First-principles data

r²SCAN+U+rVV10 predicts that Br$_{8}$CrNa$_{3}$Tl$_{3}$ in C2/m, monoclinic has a width of the fully spin-polarized energy window below the VBM of 0.85 eV and an opposite-spin conduction band edge above the CBM of 0.87 eV.